Calculated properties

At the rev-vdW-DF2 level, cyclo[C(CH2CH3)CH2CH2CH2CH2] adsorbed on Ru(10-11) shows a minimum bond length from adsorbed-species carbon to surface ruthenium of 2.16 Å, a minimum bond length from adsorbed-species hydrogen to surface ruthenium of 1.84 Å, a largest C-C bond length inside the adsorbate of 1.54 Å and an internal C-H bond length of the adsorbate of 1.25 Å.